First-principles data

Task: estimate the r²SCAN result for an O atom (bonded to 3 Ga; 3.06 Å from the defect) at an O vacancy holding one H (charge +1; as H on metal; the missing O was bonded to 3 Ga; nearest metals Ga at 1.9 Å, Ga at 2.1 Å, Ga at 2.3 Å, In at 3.0 Å and Ga at 3.4 Å) in indium gallium oxide (amorphous, 1 In per 5 Ga) (remark: such values missed their lab check; a learned potential made the glass).
Answer: oxygen-17 quadrupolar coupling C_Q 7.42 MHz and asymmetry parameter η of the electric field gradient tensor 0.11

Q: What does HSE give for the Os interstitial (Os_{i}) in diamond cubic Si (ground-state configuration in each charge state)?
A: The elastic dipole P at charge 0, with Pij = P δij (positive for expansion of the host) is 0.8 eV.